Calculated properties

| crystal | system | method | remark | result |
|---|---|---|---|---|
| amorphous InGaZnO4 of low density (5.53 g/cm³) | O atom (bonded to 1 In and 3 Zn; 2.82 Å from the defect) at an O vacancy holding one H (charge -1; as H on metal; the missing O was bonded to 1 In, 1 Ga and 2 Zn; nearest metals Zn at 1.9 Å, Ga at 1.9 Å, In at 2.3 Å, Zn at 2.4 Å and Ga at 3.5 Å) | LAK on r²SCAN geometries | such values missed their lab check; a learned potential made the glass; it may ionize in a larger cell; metals trap two of the electrons, and in HSE06 such forms are almost never as stable as charge +1 | ¹⁷O QCC (C_Q) 2.36 MHz |
| amorphous SiO$_2$ with 4.1 OH/nm² | reaction Ru(C6H6)(chd) → Ru(C6H6)* + chd (Ru(C6H6)(chd) = (benzene)(1,3-cyclohexadiene)ruthenium) at a full inhibitor layer of bis(dimethylamino)dimethylsilane (bound by SiMe2(NMe2)2 + H* → SiC4H12N* + C2H7N; 2.1 per nm²), less one molecule per cell,, in-plane cell area 1.45 nm² | ωB97M-V//r²SCAN+rVV10 | not checked against measurements; from a constrained structure, not a true saddle; one patch of a glass that a learned potential made; the constraint may raise the top; the reference layer relaxed to a lower form; the slab has a lower form; the true top may be higher | E$_{TS}$ relative to the separated reactants 2.74 eV; transition-state energy relative to the adsorbed state 3.67 eV; change in transition-state energy due to the inhibitor (inhibited − uninhibited, most favorable site on each) 2.00 eV |